Compound  Symmetry  Case  Theory  Remark  Defect formation energy [eV]
indium gallium phosphide InGa₆P₇  Imm2, orthorhombic  neutral Ga vacancy defect (site 3 of 3), supercell size: 28 atoms, reference: pure elements  DFT (LDA)  doubtful: it includes the strain energy of another functional's geometry  4.4
lanthanum rhodium platinum phosphide La₂Rh₃PtP₄  C222, orthorhombic  neutral C interstitial, supercell size: 30 atoms, reference: pure elements  rev-vdW-DF2  doubtful: it includes the strain energy of another functional's geometry  2.5